Simulation summary

structurally distorted (100)-oriented cubic TaN with a bare surface, surface Ta atom (bonded to 5 N, and to Cl of the adsorbate; 0.6 Å below the adsorbate-free surface's top heavy atom) beside reacted Cl2 (split into 2 × Cl (on Ta)), θ = 0.65 nm⁻²
functional: r²SCAN ΔSCF on r²SCAN+rVV10 geometries
remark: its lab check passed, but had no case like this; the thin slab distorts; the surface is metastable, as it has a lower form; the slab is probably too thin, so it may be 0.4 eV off; other products may be lower
E_B(Ta 4f7/2) − E_B(substrate Ta 4f7/2): -0.25 eV
Ta 4f7/2 BE shift from the substrate line (initial-state part only): -0.31 eV
final-state contribution to the Ta 4f7/2 core-level shift relative to the substrate peak: 0.06 eV

SiCl2F2* dissociation to SiCl2F* + F* over the Ru/Si-terminated CsCl-type RuSi(110) slab
functional: RPBE//rev-vdW-DF2
remark: not checked against measurements
reaction energy at infinite separation of the adsorbed species: -0.30 eV

polar o-HfO2 co-doped on the cation sublattice with Ga (12.5%) and Nb (12.5%), cell relaxed to zero stress, single Hf24Ga4Nb4O64 SQS, all units switched together through Pbcm, oxygen penetrating the cation planes
functional: r²SCAN+rVV10
volume per cation site (TS): 31.65 Å3
computed E_g (at the transition state): 3.41 eV

acetylacetone (enol) adsorbed on hydroxylated monoclinic HfO2(001), with 7.6 bridging OH per nm², associative (non-dissociative) adsorption at 0.95 nm⁻²
functional: r²SCAN+rVV10
remark: at best metastable, as a reacted form is lower in r2SCAN+rVV10
closest bonding distance of adsorbate O to surface Hf: 2.29 Å
d_min(H···O) of O-H···O hydrogen bonds, adsorbate H to acceptor: 1.44 Å
largest change in carbon-oxygen bond length on adsorption: -0.018 Å
largest change in oxygen-hydrogen bond length on adsorption: 0.018 Å
largest change in C–C bond distance upon adsorption: 0.011 Å

gaseous FeCpH(CO), name: carbonyl(cyclopentadienyl)hydridoiron
functional: r²SCAN-D4//ωB97X-D3(BJ)
remark: the singlet is spin-contaminated, so the true gap may differ much
E_el(S = 0) − E_el(S = 1): 0.22 eV

Si dangling bond backed by two O and one Si near the SiO2/Si(110) interface, 1.4 Å into the amorphous SiO2 from interface 1, total charge +1, reaction: Si-H → bare Si + H in a nearby bond
functional: r²SCAN + transition-state theory with a kT/h prefactor
remark: one path at one site in one model; the same calculation in HSE06 missed its lab check
log10(k_reverse [s⁻¹]) at 125 °C, incl. ZPE: 7.5
log10(k_reverse [s⁻¹]) at 400 °C, incl. ZPE: 10.0

beta-Si3N4 in P6_3/m, H-Mg pair (H_i–Mg_Si), charge 0, spin 1/2, about Cs symmetry, nucleus: N with 2 Si at 1.73 to 1.74 Å and 1 Mg at 1.94 Å, with the most spin
functional: DD-PBE0 on HSE06 geometries
a_iso(¹⁴N): 22.5 MHz
b(¹⁴N) in A∥ = a + 2b: 35.3 MHz
quadrupolar coupling constant C_Q for nitrogen-14: 4.91 MHz
local spin population from Voronoi analysis: 0.723 electrons

alpha-quartz SiO2, Se replacing O, charge +1, spin 1/2, about C1 symmetry, nucleus: O with 2 Si at 1.62 Å, 2.88 Å from the atom with the most spin
functional: HSE06
¹⁷O Fermi contact term: -11.8 MHz
axial component of the ¹⁷O hyperfine tensor, (A∥ − A_iso)/2: -3.93 MHz
¹⁷O quadrupole coupling constant: -5.36 MHz
asymmetry parameter of the electric-field-gradient (EFG) tensor: 0.22
local spin population from Voronoi analysis: 0.026 electrons
spin-up minus spin-down s occupation in the atom's PAW sphere: 0.002 electrons